DFT results

ZrO$_2$ (polar orthorhombic Pca2₁) doped with Mg on 3.12% of the cation sublattice and charge-balanced by vacancies on 1.56% of O sites ((001)-oriented film at +3% epitaxial strain, biaxial, one Zr$_{31}$MgO$_{63}$ special quasirandom structure, uniform switching in which polar layers become spacers and vice versa) was studied in HSE06 on r2SCAN+rVV10 geometries, where its calculated band gap (at the transition state) equals 5.14 eV.

An O atom (bonded to 3 In; 3.01 Å from the defect) at interstitial H (charge +1; as a hydroxyl; nearest metals In at 2.5 Å, In at 2.6 Å, In at 2.8 Å, In at 2.9 Å and In at 2.9 Å) in amorphous In-Ga oxide (In:Ga = 3:1) was studied in HSE06 on r2SCAN geometries (remark: such values missed their lab check; a learned potential made the glass), where its ¹⁷O quadrupole coupling constant (C_Q) equals 5.42 MHz.

Within hybrid DFT (HSE06), isolated Cl adatom on an unsupported 1T-ZrS$_2$ monolayer (remark: not checked against measurements) is found to have an E$_{form}$ (neutral, from Cl$_2$ gas) of 0.67 eV.

the cleavage of the Al–N bond by NH$_3$ in water for the Al(OH)$_2$(H$_2$O)-NHAl(OH)$_2$(H$_2$O) cluster model of AlN (3 added explicit waters, c(etchant) = 1 mol/L, via initial addition of the new group to the metal) was studied in ωB97M-V/SMD//B3LYP-D4 (remark: this method missed its lab check; the change with temperature is unreliable; the metal has fewer neighbors than in many solids, so may react far more easily than its film; the metal may hold too few waters; ωB97M-V's barriers on metals are below measured ones; forms with a further bridge, which can be much lower, were left out), where its effective activation Gibbs energy at 80 °C (maximum rise above the lowest preceding minimum, reactants included) equals 66.8 kJ/mol and its log10 of the Eyring rate constant per bond (s⁻¹) at 80 °C and 1 M etchant equals 3.0.

ring-closed CH(SiH$_3$)CHCHCHCH adsorbed on the silicon-terminated (10-12) face of TaSi$_2$ was studied in detailed balance with unit sticking on r2SCAN+rVV10//rev-vdW-DF2 (remark: the same calculation in rev-vdW-DF2 missed its lab check on binding energies; an adsorbed state has a lower form, perhaps behind a barrier; some starts fell apart, so it may be short-lived), where its log10(k$_{des}$/s⁻¹) at 200 °C equals 4.9, its log10(k$_{des}$/s⁻¹) at 300 °C equals 7.3 and its log10(k$_{des}$/s⁻¹) at 400 °C equals 8.9.

the Tc–Ru pair (neutral atoms, isolated) (b = 0 trajectory on the lowest electronic state found, as a function of relative translational energy) was studied in scalar-relativistic r2SCAN (remark: not checked against measurements; r2SCAN's free Tc atom has a configuration that isn't the lowest in CCSD(T)), where its minimum approach distance at an energy of 1 eV equals 1.650 Å, its minimum approach distance at an energy of 3 eV equals 1.596 Å, its minimum approach distance at an energy of 10 eV equals 1.482 Å, its minimum approach distance at an energy of 30 eV equals 1.326 Å, its minimum approach distance at an energy of 100 eV equals 1.112 Å and its minimum approach distance at an energy of 300 eV equals 0.905 Å.

Within rev-vdW-DF2, (benzene)(1,3-cyclohexadiene)ruthenium adsorbed on Ru(0001), with a full layer of H in fcc hollows (adsorbed without dissociation, 0.99/nm²) (remark: not checked against measurements) is found to have an E$_{ad}$ (negative values indicate attraction to the surface) of -0.60 eV.

Within HSE06 on r2SCAN geometries, aluminium nitride (AlN) in P6$_3$mc (hexagonal wurtzite, tensile loading parallel to [10-10], cell otherwise free to deform) (remark: the same calculation in r2SCAN missed its lab check) is found to have an ideal tensile strength estimated at the r2SCAN peak strain of 42.8 GPa.

An In atom (in C6H15InN; bonded to 2 C and N, and to O of the surface) of reacted (3-dimethylaminopropyl)dimethylindium (split into C6H15InN (on O) and CH3 (on In)) on bare amorphous InGaZnO4 (coverage 0.86 per nm²) was studied in HSE06 ΔSCF on r2SCAN+rVV10 geometries (remark: its lab check passed, but had no case like this; one small patch, and a learned potential made the glass; other products may be lower), where its ΔE$_B$(In 3d5/2) relative to the substrate line equals -0.06 eV.

Within PBEsol ΔSCF on r2SCAN+rVV10 geometries, a surface Mo atom (bonded to 10 Mo, and to N of the adsorbate; 0.1 Å above the adsorbate-free surface's top heavy atom; one of 2 alike) beside the adsorbed product of the step SiH3(NiPr2) → SiH3* + NiPr2* on clean (110) surface of molybdenum (surface coverage 0.89 nm⁻²) (remark: its lab check passed, but had no case like this; the product may have lower forms) is found to have a Mo 3d5/2 BE (vs. E$_F$, one-point calibration to experiment) of 227.79 eV and a ΔE$_B$(Mo 3d5/2) relative to the substrate line of -0.10 eV.

Within DFT (r2SCAN), Ag on Mo's site in MoN in Pnma is found to have a Bader charge on Ag of 0.54 e, a μ(Ag) of 0.0 μ_B, a relaxation volume of 4.1 Å3, a d$_{min}$(Ag-N) of 2.28 Å and a d$_{min}$(Ag-Mo) of 2.79 Å.

An O atom (neighbours Ga at 1.84 Å (which has 4 O), Zn at 2.02 Å (4 O), In at 2.19 Å (6 O), In at 2.46 Å (5 O); 2.84 Å from the defect) at an O vacancy (charge +1; the missing O was bonded to 1 In, 1 Ga and 1 Zn; nearest metals In at 1.9 Å, Zn at 2.0 Å, Ga at 2.7 Å, Zn at 3.4 Å and Ga at 3.5 Å) in amorphous indium gallium zinc oxide with an atomic ratio of In:Ga:Zn = 1:2:1 was studied in LAK on r2SCAN geometries (remark: not checked against measurements; a learned potential made the glass; it may ionize in a larger cell; this form is never the stable one in HSE06), where its A$_{iso}$(¹⁷O) equals -94.0 MHz, its smallest-magnitude principal value of the ¹⁷O hyperfine tensor equals -84.0 MHz, its principal ¹⁷O HFCC (middle in magnitude) equals -84.0 MHz and its oxygen-17 principal hyperfine parameter A of largest magnitude equals -114 MHz.

The reaction Ga(CH3)* + F* + Al(CH3)3(g) → Ga(CH3)2* + AlF(CH3)2(g) at a top Ga atom (originally bonded to 3 N and 3 F) on GaN(0001), with three F for every four top Ga atoms (1.40 nm² cell) was studied in HSE06-D3(BJ)//r2SCAN+rVV10 (remark: not checked against measurements; a state may be metastable; the polar slab has an unscreened field), where its ligand uptake energy (negative = exothermic) equals 1.16 eV.

The reaction B-O + NH3 → B-NH2 + H-O of one molecule with one B-O bond in Si$_{28}$B$_6$P$_4$O$_{75}$ glass (a borophosphosilicate with Si, B and P in the atomic proportions 14:3:2) (at one 1.36 Å bond picked for a low product, with the attacked B bonded to 3 O, and the leaving O to 1 B and 1 Si at an angle of 149° to the bond, in the product) was studied in r2SCAN+rVV10 (remark: the glass is a bond-switching model; other bonds change too), where its distance of the departing oxygen atom from the attacked boron atom equals 3.24 Å, its distance from the molecule-derived N to the attacked B site equals 1.39 Å, its distance between the N of the molecule and the transferred H equals 3.98 Å and its r(leaving O···transferred H) equals 0.98 Å.

Within r2SCAN + one-dimensional multiphonon theory with HSE06 coupling, a tungsten atom occupying a silicon lattice site in 4H-carborundum (k configuration on the Si sublattice, M(q = +1) = 1 μ_B, M(q = 0) = 2 μ_B) (remark: from an extrapolated curve; other routes probably dominate; such values missed their lab check badly, and real capture can be far faster) is found to have a direct multiphonon-emission cross section for valence-band hole capture at room temperature, q = 0 of 1.5e-21 cm².

Within PW6B95-D3(BJ)//ωB97X-D3(BJ), the gas-phase reaction of CuCl with SiH$_2$Cl$_2$ giving the oxidative-addition product CuH(SiHCl$_2$)Cl (remark: the same calculation in ωB97M-V missed its lab check on transition metals' reaction enthalpies; a species has a lower, rearranged form; the path may end in a higher isomer of the product; a species is a high-lying triplet, not what would really form) is found to have an enthalpy change from reactants to products at 298 K of 188.8 kJ/mol.